B2 AuMg by DFT-r2SCAN → net moment 0.00 μB per atom
Ta20B13 [I4/mcm], spin-restricted by DFT-r2SCAN → density 14.88 g/cm³, cohesive energy 7.96 eV/atom, states at Fermi level 0.293 per eV per atom
Al6Fe3MoSi2 [P4/mmm] by DFT-r2SCAN → largest atomic moment 1.26 μB, magnetisation 0.00 T, size of the spin polarisation at Fermi level 0.00 %, lead of parallel spins over the best other order -52 meV per magnetic atom
FeMn6 [C2/m] by DFT-r2SCAN → computed band gap 0.00 eV
CuNiMn2Sb2 [F-43m] by DFT-r2SCAN → energy of formation -0.27 eV per atom
orthorhombic bismuth(III) selenide by r²SCAN+rVV10 → net moment 0.00 μB per atom
Gd3O4 [P-3m1] by DFT-r2SCAN → density 8.30 g/cm³, energy above competing phases 37 meV/atom, cohesive energy 6.85 eV/atom, states at Fermi level 0.03 per eV per atom
GaPd4Ni3 [Im-3m], double counting: fixed, bands: r2scan, kelvin: 600 by r²SCAN+DMFT at 600 K with a fixed double counting → magnetic ions' share of the states at the poorer edge of the gap by DMFT, taken as 0 if there is no gap or a wide band sets it 0.00 %